| crystal | space group | theory | result |
|---|---|---|---|
| KCr(CO3)2 | R-3 | r²SCAN+U | hole effective mass m_h* in the (001) plane 4.5 m0; hole effective mass along the c axis 23 m0 |
| HfS8Sc6 | No. 225 | r²SCAN | mean atoms-in-molecules (AIM) charge on Sc 1.68 e; mean atoms-in-molecules (AIM) charge on Hf 1.94 e; mean atoms-in-molecules (AIM) charge on S -1.50 e |
| Ba2N3P | No. 64 | r²SCAN | valence-band separation E_v1 − E_v2 0.00 eV |
| Nb2FeB2 | Cmmm | r²SCAN | interband ε_2 at 3 eV 18; interband ε_2 at 5 eV 14 |
| GeRhSr | No. 129 | r²SCAN+rVV10 | principal EFG component V_zz at the Ge site 1.33 ×10²¹ V/m²; EFG asymmetry parameter η at the Ge site 0.00; modulus of the germanium nuclear quadrupole coupling e²Qq/h 6.33 MHz; max. NQR freq. (Ge) 1.05 MHz |
| AsCd2Sb3Sn2 | No. 5 | r²SCAN+rVV10 | Fermi-level density of states g(E_F) in the presence of SOC 0.002 per eV per atom |
| LiAc4PtO8 | Cmmm | r²SCAN | avg. spin mag. moment per Pt (own + induced) 1 μ_B |
| Cu4Ge4Sm3 | No. 71 | r²SCAN | unscreened free-electron (Drude) plasma energy 3.13 eV; lowest principal unscreened plasma frequency 2.50 eV; energy of the lowest plasmon mode 15.38 eV; opaque-surface solar absorptance α_sol 51 %; VLT (10 nm film) 27 %; width of the hyperbolic frequency range 0.00 eV |